NaNiO6I (P312): calculated and measured properties

Lattice constant a. Experiment gives 4.962 Å (trigonal, powder diffraction). Calculations give 4.914 Å with HSE06 and 4.935 Å with r2SCAN.

Lattice constant c. In the lab it is 5.148 Å (trigonal, powder diffraction). Calculations give 5.28 Å with HSE06 and 5.189 Å with r2SCAN.